Simulation summary

Task: estimate the r²SCAN+rVV10 result for monoclinic Ca3Ac2UAs6 (C2/m).
Answer: calculated E_g^dir 0.54 eV and calculated fundamental gap including spin–orbit effects 0.44 eV

Q: What does r2SCAN give for tetragonal Sr2Au5Ga3 (P-4m2)?
A: The absorptive part of the interband relative permittivity at 3 eV is 7.2 and the absorptive part of the interband relative permittivity at 5 eV is 6.7.